formula; symmetry; method; formation energy [eV per atom]; experimental value
CaTe2O5; P21/c; DFT-r2SCAN; -1.8; -
K₂Y₂S₃; R-3m; optB86b-vdW; -1.8; -
Sm3Re2O9; P-1; DFT-r2SCAN; -2.9; -
CsLuO₂; R-3m; DFT-r2SCAN; -2.9; -
boron oxide (B₂O₃); P-4; r2SCANh; -2.5; B2O3 (phase not stated): formation enthalpy -1263.6 kJ/mol, or -2.6193 eV/atom (298 K)
TbMoSi; P4/nmm; DFT-r2SCAN; -0.6; -
NaPdIn₂Pb₂; Cmcm; DFT-r2SCAN; -0.3; -
Mn2Fe2Rh5Hg3; P4/mmm; DFT-r2SCAN; -0.1; -
ScGa3; P63/mmc; DFT-r2SCAN; -0.5; -
IrPt6CuSi4; P-43m; DFT-r2SCAN; -0.7; -
ThCu₂In; Fm-3m; DFT-r2SCAN; -0.3; -
CsNbTeO₆; Imma; DFT-PBEsol; -2.0; -